Calculated properties

1. half-Heusler TiCoAs: DFT-PBEsol mean electron effective mass 2.71 electron masses
2. monoclinic Ba1 Cd2 O5 Sr2 (C2/m, monoclinic): HISS+SOC mean electron effective mass 0.34 electron masses
3. AgAlSnTe4 (I-4): DFT-r2SCAN mean electron effective mass 0.40 electron masses
4. As2SSe2 (R-3m): r2SCAN+D3(BJ) mean electron effective mass 0.15 electron masses
5. monoclinic Bi1 In4 S12 Sb3 (Pm, monoclinic): r2SCAN+D3(BJ)-ATM mean electron effective mass 0.44 electron masses
6. cubic As1 Ba1 In1 O6 Sr1 (F-43m, cubic): DFT-r2SCAN mean electron effective mass 0.19 electron masses
7. cubic As1 Au1 Ba1 Sr1 (F-43m, cubic): DFT (LDA) mean electron effective mass 0.10 electron masses
8. monoclinic Cu2 Hf1 S3 (P2_1/m, monoclinic): DFT-r2SCAN (remark: doubtful) mean electron effective mass 0.99 electron masses
9. BaB2SiS6 (P1): optB86b-vdW mean electron effective mass 0.53 electron masses
10. tetragonal Al2 Sn1 Te1 (I-42d, tetragonal): DFT-PBEsol (remark: doubtful) mean electron effective mass 0.17 electron masses
11. trigonal As5 Ga6 Sb1 (P3m1, trigonal): LAK mean electron effective mass 0.08 electron masses
12. SnGeSi2O8 (Immm): WC mean electron effective mass 0.30 electron masses
13. rhombohedral Bi1 Lu2 O6 Sc1 (R3, rhombohedral): DFT-r2SCAN mean electron effective mass 2.01 electron masses
14. tetragonal ordered AgBa0.5Sr0.5Sb (P-4m2, tetragonal): DFT-r2SCAN mean electron effective mass 0.10 electron masses
15. Li2GeN2 (I4/mmm): DFT-r2SCAN mean electron effective mass 0.43 electron masses
16. LaTi2TaO8 (I-4m2): DFT-PBEsol mean electron effective mass 1.06 electron masses
17. monoclinic ordered MoSSe0.5Te0.5 (Cm, monoclinic): r2SCAN+rVV10 (remark: doubtful) mean electron effective mass 0.64 electron masses
18. Li2MgZnH6 (R3): DFT-r2SCAN mean electron effective mass 0.41 electron masses
19. half-Heusler TiIrAs: DFT-r2SCAN mean electron effective mass 0.24 electron masses
20. AuAlS2 (P42/m): DFT-r2SCAN mean electron effective mass 0.57 electron masses
21. tetragonal Cu4 Te4 Ti1 (I-42m, tetragonal): DFT-r2SCAN mean electron effective mass 0.81 electron masses
22. monoclinic ordered AlTe0.75S0.25 (Cm, monoclinic): HSE06+D3(BJ) (remark: doubtful) mean electron effective mass 0.38 electron masses
23. orthorhombic Ag1 Li2 P1 S2 Se2 (Fmm2, orthorhombic): DFT-r2SCAN (remark: doubtful) mean electron effective mass 0.56 electron masses
24. tetragonal ordered FrNaTe0.75Se0.25 (I4mm, tetragonal): r2SCAN+D4 mean electron effective mass 0.22 electron masses
25. monoclinic ordered Sn0.5Ge0.5S2 (Pc, monoclinic): DFT-PBEsol mean electron effective mass 0.33 electron masses
26. monoclinic Br2 F1 Nb1 O1 (C2, monoclinic): optB88-vdW (remark: doubtful) mean electron effective mass 4.18 electron masses
27. tetragonal Au2 Mg1 Sn1 Te4 (I-4, tetragonal): DFT-HSE06 (remark: doubtful: the gap is so narrow that the bands may be inverted) mean electron effective mass 0.03 electron masses
28. cubic Cs1 Rb1 Te1 (F-43m, cubic): DFT-r2SCAN mean electron effective mass 0.33 electron masses
29. orthorhombic Ca1 S2 Se1 Te1 Zn3 (Pmm2, orthorhombic): GLLB-SC mean electron effective mass 0.21 electron masses
30. MgCd4TeS4 (Imm2): r2SCAN+D3(BJ) mean electron effective mass 0.17 electron masses
31. PbSn2ZnSe2S2 (Cm): DFT-PBEsol mean electron effective mass 0.24 electron masses
32. Li2CdSnBr6 (R3): DFT-PBEsol (remark: doubtful) mean electron effective mass 1.10 electron masses